Calculated properties

With LAK, we obtain for triclinic WSnTe2Se2 [P-1] (remark: doubtful: it includes the strain energy of another functional's geometry) a mixing enthalpy with respect to Imma WSnTe4 and Imma WSnSe4 of 8.866 meV atom⁻¹. With DFT (LDA), we obtain for monoclinic WSnTe3Se [C2/m] (remark: doubtful: it includes the strain energy of another functional's geometry) a mixing enthalpy with respect to Imma WSnTe4 and Imma WSnSe4 of 2.384 meV atom⁻¹.